First-principles data

r2SCAN+rVV10 gives In2Te3 in Cm, no. 8 an in-plane electron effective mass of 0.31 mₑ, an electron effective mass m_n* (density of states) of 0.27 mₑ, an effective density of states in the conduction band at 300 K of 3.4e+18 cm⁻³, an E_CB2 − E_CB1 of 0.84 eV, a valence-band hole effective mass of 0.48 mₑ and an effective hole mass in the layer plane of 0.96 mₑ. Experimentally, In2Te3 (α, F-43m) has a hole mass of 1.23 m_e.
r2SCAN predicts that LiCuSnO4 in C2/m has a total magnetic moment per atom of 0.00 μ_B/atom.
r2SCAN predicts that Sc4CoRh2Au in R-3m has a DOS(E_F) (with SOC) of 0.54 per eV per atom.
r2SCAN gives La3Au2In9 in Immm, no. 71 an E_form of -0.58 eV atom⁻¹.
r2SCAN+rVV10 predicts that ordered Cs0.5Rb0.5AlI4 in R-3, no. 148 has an average volume of cesium atoms by Bader partitioning of 43.0 Å3, an average volume of rubidium atoms by Bader partitioning of 31.4 Å3, an average volume of aluminum atoms by Bader partitioning of 6.7 Å3 and an average volume of iodine atoms by Bader partitioning of 56.7 Å3.
HSE06 gives La3BiO2 in I4/mmm a calculated bandgap of 0.00 eV.
r2SCAN gives CeRhAsN in P4/nmm, no. 129 a reflectivity at 450 nm of 38 %, a reflectivity at 550 nm of 47 %, a reflectivity at 633 nm of 47 % and a reflectivity at 650 nm of 46 %.
r2SCAN predicts that Zr4AlSi in I422, no. 97 has a V_zz(Zr) of 7.50 ×10²¹ V/m², an EFG asymmetry (Zr) of 0.49, a magnitude of the Zr quadrupole coupling constant of 31.9 MHz, a position of the highest-frequency peak in the zirconium NQR spectrum of 9.17 MHz, a V_zz(Al) of 2.82 ×10²¹ V/m² and an EFG asymmetry (Al) of 0.00.
r2SCAN+U shifted to the HSE06 gap predicts that ZnVF5 in P2_1/c, no. 14 has a static refractive index n(0) of 1.54, a clamped-ion dielectric permittivity ε(∞) of 2.37, a 589 nm refractive index of 1.55, a static electronic birefringence of 0.062, a double refraction for 589 nm light of 0.065 and a V_d of 56.
r2SCAN predicts that PuMgNi2As2 in P-3m1, no. 164 has an E_form of -0.74 eV atom⁻¹.
r2SCAN+rVV10 predicts that Cs5AuBi2 in R-3m has an energy offset between the first and second valence bands of 0.29 eV.
r2SCAN gives RbIrPbH6 in P3m1 an electron effective mass m_n* (density of states) of 2.3 mₑ, an effective density of states in the conduction band at 300 K of 8.8e+19 cm⁻³, an E_CB2 − E_CB1 of 2.24 eV, a valence-band hole effective mass of 3.0 mₑ, a density of states effective mass of holes of 9.1 mₑ and an effective density of states in the valence band at 300 K of 6.8e+20 cm⁻³.
r2SCAN+rVV10 predicts that Ca3Sn2S7 in Ima2, no. 46 has an electron occupation of the 5s subshell per tin atom of 1.2, a band center ε_5s − E_VBM of occupied Sn states of -8.20 eV, an electron occupation of the 5p subshell per tin atom of 2.0, an electron occupation of the 3p subshell per sulfur atom of 5.0 and a band center ε_3p − E_VBM of occupied S states of -1.78 eV.
r2SCAN gives La2Pt4AgP3 in P-4m2, no. 115 a La 5d PDOS at E_F (states/eV/La atom) of 0.54, a La 4f PDOS at E_F (states/eV/La atom) of 0.11, a Pt 5d PDOS at E_F (states/eV/Pt atom) of 0.42, an Ag 4d PDOS at E_F (states/eV/Ag atom) of 0.062 and a P 3p PDOS at E_F (states/eV/P atom) of 0.44.
r2SCAN predicts that Y2PdPt3Al4 in P-4m2, no. 115 has a CIE 1976 lightness of 81, a CIE 1976 a* coordinate of 2, a yellowness (b*) of 8 and a C*_ab of 9.
r2SCAN gives TlIn(SeO4)2 in C2/m an electron effective mass of 0.53 mₑ.